Compound & Symmetry & Case & measured & Functional & Remark & Result \\
\hline
Sc2In2P3F3 & C2 & - & - & evGW0@r2SCAN & - & strong-absorption onset (α = 10 μm⁻¹) 2.436 eV; reflectivity at 589 nm 27.55 %; real refractive index (589 nm) 3.194; imaginary refractive index (589 nm) 0.210; real refractive index (193 nm) 1.501; imaginary refractive index (193 nm) 1.666 \\
Pt$_3$SSe$_5$ & No. 157 & uniaxial strain ∥ [11$\bar{2}$0]: +1% & - & HSE06+D3(BJ) & doubtful: it relaxed to a cell whose proportions differ from the given one's by over 8% & strain energy 0.925 meV/atom; uniaxial tensile stress (negative in compression) 1.552 GPa \\
Cu$_7$Ni$_2$ & No. 162 & - & - & BLYP & - & DOS within ~0.2 eV of E$_F$ 0.491 states/eV per atom \\
ZnIn$_2$Te$_2$ & No. 11 & - & - & DFT (r2SCAN) & - & heat of formation -0.25 eV per atom \\
Zn2SnAs3 & Cm & - & - & MACE-MPA-0 (machine-learned potential) & - & Hill shear modulus 21.35 GPa; polycrystalline Young's modulus (Hill) 56.51 GPa; Voigt-Reuss-Hill Poisson ratio ν$_{VRH}$ 0.323; aggregate compressional wave velocity V$_P$ 3.982 km/s; isotropic aggregate V$_S$ 2.035 km/s; Debye characteristic temperature from elastic data 230.7 K \\
In$_5$CN$_4$ & No. 87 & +2.25% equibiaxial strain in (110) & - & DFT (PBEsol) & - & volume 13.0 Å^3/atom \\
indium nitride & No. 136 & -1.5% equibiaxial strain in (001) & InN (phase not stated): band gap = 0.7 eV (298 K, low doping, approximate) & DFT (PBEsol) & - & calculated band gap E$_g$ 0.00 eV \\
W$_6$Mo$_2$Nb$_2$Ta & No. 8 & (100) biaxial strain, ε$_∥$ = -3%, ε$_⊥$ = 0 & - & DFT (r2SCAN) & - & ⟨d$_{NN}$⟩ 2.680 Å; shortest center-to-vertex distance in the Mo coordination polyhedron 2.668 Å; longest Mo–neighbour distance in the first coordination sphere 2.756 Å \\
Co$_6$MoTa & No. 107 & - & - & GAM & - & DOS within ~0.2 eV of E$_F$ 1.323 states/eV per atom \\
Al$_2$Ni$_2$PtCu & No. 38 & - & - & r2SCAN+rVV10 & - & volume 12.4 Å^3/atom \\
Zr$_3$SnS$_4$Se$_4$ & No. 156 & - & - & r2SCAN+D3(BJ) & - & heat of formation -1.37 eV per atom \\
AlCr$_2$Ta$_2$C$_3$ & No. 194 & +1% equibiaxial strain in (0001) & - & PET-OMat-S (machine-learned potential) & - & strain energy 3.148 meV/atom; average in-plane stress (σ$_{xx}$ + σ$_{yy}$)/2 (tensile > 0) 4.249 GPa \\
ordered BaCl$_{1.5}$Br$_{0.5}$ & No. 164 & - & - & SevenNet-0 (machine-learned potential) & - & elastic tensor component C$_{11}$ 50.40 GPa; elastic tensor component C$_{12}$ 50.80 GPa; elastic tensor component C$_{13}$ 25.28 GPa; elastic tensor component C$_{33}$ 41.24 GPa; elastic tensor component C$_{44}$ 16.44 GPa \\
SnVTeS$_2$Se & No. 8 & - & - & r2SCAN+rVV10 & - & DOS within ~0.4 eV of E$_F$ 0.452 states/eV per atom; spin polarization P close to the Fermi level 41.28 %; max. atomic spin moment m$_s$ 1.450 μ_B \\
lutetium & No. 194 & - & - & OFR2 & - & DOS within ~0.4 eV of E$_F$ 1.462 states/eV per atom \\
potassium peroxide & No. 64 & under uniaxial strain of +1.5% in the [100] direction, other dimensions fixed & - & mBJ & - & conduction-band effective mass 1.29 m0 \\
Zr$_2$Sn$_3$SSe$_9$ & No. 156 & uniaxial strain ∥ [11$\bar{2}$0]: +1.5% & - & AK13 & - & calculated minimum direct band gap 1.292 eV \\
Pd$_8$NbTi & No. 83 & under an applied pressure of 2 GPa & - & HISS & - & volume 14.8 Å^3/atom \\
Ru$_3$Fe & No. 139 & - & - & SevenNet-l3i5 (machine-learned potential) & not the ground state; without LO-TO splitting & maximum zone-center phonon frequency (no LO-TO splitting) 221 cm-1 \\
AuPt$_2$Ni$_2$Sc & No. 44 & +0.8% equibiaxial strain in (001) & - & PET-MAD-S 1.6 (machine-learned potential) & - & strain energy 1.438 meV/atom; average in-plane stress (σ$_{xx}$ + σ$_{yy}$)/2 (tensile > 0) 1.821 GPa \\
Nb3WCo2Ge3 & Amm2 & - & - & hybrid DFT (HSE06) & - & calculated band gap E$_g$ 0.00 eV \\
ZrPb$_2$O$_2$Se$_2$ & No. 139 & uniaxial strain ∥ [110]: +2% & - & hybrid DFT (HSE06) & - & calculated minimum direct band gap 2.191 eV; orientationally averaged effective hole mass (harmonic average) 0.263 m0; strain energy 5.332 meV/atom; uniaxial tensile stress (negative in compression) 4.126 GPa \\
C4H20Cl6Ir2O6 & P-1 & +1.5% uniaxial strain along [100] & - & r2SCAN+D3(BJ) & doubtful & conduction-band effective mass 4.02 m0 \\
Cu$_2$NiCo$_3$ & No. 99 & +1% equibiaxial strain in (001) & - & DFT (PBEsol) & - & DOS within ~0.2 eV of E$_F$ 0.985 states/eV per atom; spin polarization P close to the Fermi level -66.64 %; max. atomic spin moment m$_s$ 1.612 μ_B; strain energy 1.388 meV/atom; average in-plane stress (σ$_{xx}$ + σ$_{yy}$)/2 (tensile > 0) 2.074 GPa \\